First-principles data

Compound; System; Method; Shortest Zr_ads–Ir_surf bond distance [Å]; Shortest N_ads–Ir_surf bond distance [Å]; Largest change in Zr-N bond length on adsorption [Å]; Largest change in C-N bond length on adsorption [Å]; Largest change in C-H bond length on adsorption [Å]
Zr(NEtMe)4 adsorbed on bare Ir(111); coverage 0.63 per nm², intact; r2SCAN+rVV10; 2.87; 2.13; 0.349; 0.025; 0.014